DFT results

| Crystal | Symmetry | Theory | Result |
|---|---|---|---|
| V5RhSi2 | P-4m2 | DFT-r2SCAN | ωp 3.9 eV; rms Fermi velocity 0.33 ×10⁶ m/s; D(EF) including both spins 0.69 per eV per atom; electron–phonon coupling constant λ 0.57; λtr 0.59; λtr-weighted median phonon energy 29 meV |
| YPd3S4 | Pm-3n | DFT-r2SCAN | ωp 2.5 eV; rms Fermi velocity 0.28 ×10⁶ m/s; logarithmic moment ωln of the Eliashberg function 13 meV; Allen–Dynes root-mean-square phonon frequency ω2 20 meV; EPC constant λ × second moment of the phonon energy ⟨ω²⟩ 240 meV²; phonon energy ħω where cumulative λ(ω) reaches λ/2 11 meV |
| ScMgPd2 | P4/mmm, tetragonal | DFT-r2SCAN | ωp 6.2 eV; rms Fermi velocity 0.78 ×10⁶ m/s; D(EF) including both spins 0.42 per eV per atom; electron–phonon coupling constant λ 0.24; λtr 0.30; λtr-weighted median phonon energy 10 meV |
| Fe5Ir | Cmmm, orthorhombic | DFT-PBEsol | spin-resolved plasma frequency (majority channel) 4.2 eV; majority-spin DOS at EF 0.64 per eV per atom; electron-phonon coupling strength in the majority-spin channel 0.28; λtr (majority spin) 0.31; ωp for minority-spin electrons 3.6 eV; minority-spin density of states at the Fermi level 0.35 per eV per atom |